Computed values

compound; case; method; Bader effective charge of an individual O atom at a distance of 5.3 Å from the defect center [e]
monoclinic HfO₂; O-site N complexed with an O vacancy, net charge -1, at the O lattice position having 4 Hf atoms 2.14 to 2.25 Å away; r²SCAN; -1.30